a-In-Ga-O (cation ratio In:Ga = 3:1), In atom (bonded to 6 O; 3.57 Å from the defect) at an O vacancy holding two H (charge 0; as two H on metals; the missing O was bonded to 3 In and 1 Ga; nearest metals In at 2.1 Å, Ga at 2.2 Å, In at 2.3 Å, In at 2.4 Å and In at 3.3 Å) by HSE06 on r2SCAN geometries (remark: such values missed their lab check, which had only other elements; a learned potential made the glass) → C_Q (e²qQ/h) of ¹¹⁵In 148 MHz
a-In-Zn-O (cation ratio In:Zn = 5:1), In atom (bonded to 5 O at 2.05 to 2.18 Å), defect-free, quenched sample 5 by LAK on r2SCAN geometries (remark: such values missed their lab check, which had only other elements; a learned potential made the glass) → C_Q (e²qQ/h) of ¹¹⁵In 192 MHz
amorphous multicomponent oxide with In, Ga and Zn cations in a mole ratio of 4:1:1, In atom (bonded to 6 O; to 5 O without the defect; 3.00 Å from the defect) at an O vacancy (charge +2; the missing O was bonded to 3 In; nearest metals In at 2.3 Å, In at 2.5 Å, In at 2.8 Å, In at 3.0 Å and In at 3.1 Å) by LAK on r2SCAN geometries (remark: such values missed their lab check, which had only other elements; a learned potential made the glass) → C_Q (e²qQ/h) of ¹¹⁵In 301 MHz
amorphous multicomponent oxide with In, Ga and Zn cations in a mole ratio of 2:3:1, In atom (bonded to 6 O at 2.09 to 2.48 Å), defect-free, quenched sample 7 by r2SCAN with semicore states (remark: such values missed their lab check, which had only other elements; a learned potential made the glass) → C_Q (e²qQ/h) of ¹¹⁵In 139 MHz